DFT results

trigonal AlBNP in P3m1, no. 156
functional: PBEsol
lattice parameter a: 3.155 Å
c: 5.305 Å
calculated density: 3.006 g/cm^3
average distance from each atom to its closest neighbor: 1.766 Å

orthorhombic Co6La5Mg11 in Cmmm, no. 65
functional: PBE
lattice parameter a: 14.40 Å
lattice constant b: 15.05 Å
c: 4.483 Å